DFT results

At the r2SCAN+rVV10//rev-vdW-DF2 level, cyclo[C(C(CH)(CH3))CHCHC(CH2)CHCH]* → cyclo[C(C(C)(CH3))CHCHC(CH2)CHCH]* + H* on Ru(10-11) (remark: not checked against measurements) shows a reaction energy (each species adsorbed separately) of -0.40 eV.
According to rev-vdW-DF2//r2SCAN+rVV10, the reaction aniline → C6H6N* + H* (by C-H scission, with the H going to the surface's O) on (110)-oriented Mo with a (2×1) superstructure of O in threefold hollows (one O per two surface Mo atoms) (slab cell with a surface area of 1.12 nm²) (remark: not checked against measurements) has a reaction energy (from the separated reactants to the adsorbed products) of -0.58 eV.